r2SCAN on r2SCAN+rVV10 geometries predicts that a surface C atom (bonded to 3 H, and to C of the adsorbate; 2.0 Å above the adsorbate-free surface's top heavy atom) beside reacted NiCp2 (turned into C11H13Ni (with CH3 from the slab, on Si)) on (101)-oriented α-cristobalite SiO2 with surface concentrations of 2.4 × 10¹⁴ OSi(CH3)3/cm² and 2.4 × 10¹⁴ OH/cm² (0.61 nm⁻² coverage) (remark: one of several forms of this termination; other products may be lower) has a Bader atomic charge q(C) in the electronic ground state of -0.01 e and a QTAIM charge of C in the presence of the core hole, including the hole's charge of -1.10 e. rev-vdW-DF2 gives Co(acac)3 adsorbed on Co/Si-terminated CoSi(100) precovered with 3.8 I per nm² (1.56 nm² cell, acac: acetylacetonate) (remark: the search may have missed a lower arrangement of the layer) a nearest surface Co distance from adsorbate C of 2.04 Å, a nearest surface Si distance from adsorbate O of 1.79 Å, a nearest surface Co distance from adsorbate O of 2.05 Å, a longest intra-adsorbate C-C bond length of 1.51 Å, a longest Co-O bond length in the adsorbate of 1.97 Å and a longest C-O bond length in the adsorbate of 1.45 Å. r2SCAN+rVV10 gives a T-phase (P42/nmc) ZrO2 (110) film with 6 layers of metal ions and vacuum on both sides (HCl adsorbed on both surfaces at 1 per 26 Å² each, indexed to lattice parameters 3.6, 3.6 and 5.2 Å) (remark: not checked against measurements; it may have no barrier to the lower form; sensitive to the arrangement of H; only metastable) a Δd_1,2/d_bulk (cation layers counted from the higher-vacuum-level face) of -2.2 %, a Δd_2,3/d_bulk (cation layers counted from the higher-vacuum-level face) of 1.2 %, a Δd_3,4/d_bulk (cation layers counted from the higher-vacuum-level face) of -0.3 %, a Δd_4,5/d_bulk (cation layers counted from the higher-vacuum-level face) of 3.4 % and a Δd_5,6/d_bulk (cation layers counted from the higher-vacuum-level face) of -4.2 %. r²SCAN gives an O atom (bonded to 3 Ga; 2.44 Å from the defect) at an O vacancy holding one H (charge -1; as H on metal; the missing O was bonded to 3 Ga; nearest metals Ga at 1.9 Å, Ga at 2.0 Å, Ga at 2.2 Å, Ga at 3.0 Å and Ga at 3.2 Å) in amorphous form of Ga2O3 (remark: not checked against measurements; a learned potential made the glass; metals trap two of the electrons; without the cell's charged background, about 0.2 eV higher per unit of positive charge; with the core hole its sign may differ) an initial-state O 1s core-level shift (CLS) from the mean O binding energy in the defect-free film of -0.15 eV and an O 1s BE shift (initial state only, same atom, defective minus pristine) of 0.32 eV. PBEsol ΔSCF on r2SCAN+rVV10 geometries predicts that a Ta atom (in C8H24N4Ta; bonded to 4 N, and to 3 O of the surface) of the adsorbed product of the step Ta(NMe2)5 → Ta(NMe2)4* + NMe2* on clean anatase-TiO2(101) slab (0.86 nm⁻² coverage) (remark: its lab check passed, but had no case like this; its calibration, in a metal, may not carry over; the product may have lower forms; less sure for a transition metal in a compound) has a Ta 4f7/2 binding energy (referenced to the vacuum level of the adsorbate-free surface, calibrated to one measured line) of 31.01 eV. PBEsol on HSE06 geometries gives a vacant phosphorus site next to a selenium dopant on a phosphorus site (Va_P–Se_P) in ZB InP (charge +1, spin 1/2, about C1 symmetry, nucleus: In with 4 P at 2.55 to 2.57 Å, 8.4 Å from the atom with the most spin) (remark: this charge is never the stable one; the isotropic part lacks core polarization) an isotropic hyperfine coupling constant a_iso for ¹¹⁵In of 127 MHz and a ¹¹⁵In anisotropic HF coupling A_aniso (A∥ = A_iso + 2A_aniso) of 6.66 MHz. LC-ωPBE-D3(BJ)/SMD//B3LYP-D4 predicts that the F⁻-induced scission of the Y–O bond of Y(OH)2(H2O)-OSi(OH)3 (a model cluster for Y silicate) in water (microsolvated by 3 extra waters, 1 mol/L etchant, metal binds the entering ligand first) (remark: this method missed its lab check; includes the metal's uptake of water; the metal may hold too few waters; forms with a further bridge, which can be much lower, were left out) has a first transition-state free energy referenced to the reactants at infinite separation (yttrium–fluorine bond formation, 25 °C) of -5.0 kJ mol⁻¹, a relative free energy of the pre-cleavage intermediate carrying a new non-aqua ligand on the metal (25 °C, sum of isolated reactants set to zero) of -45.4 kJ mol⁻¹, a G(TS2) − G(separated reactants) for the Y–O bond-breaking step at 25 °C of -11.5 kJ mol⁻¹ and a G_rel of the product complex (25 °C, reference: infinitely separated reactants) of -36.8 kJ mol⁻¹. LDA on r2SCAN+rVV10 geometries gives a T-phase (P42/nmc) ZrO2 (101) film with 6 layers of metal ions and vacuum on both sides (indexed on a 3.6 × 3.6 × 5.2 Å cell, 2 H2O adsorbed on each face, 2 Al substituting for Zr and 1 O vacancy per 45 Å² cell, dopants in the central layers) (remark: not checked against measurements; the doped film is only metastable) an E_sol (α-Al2O3 and m-ZrO2 references) of 1.179 eV per Al.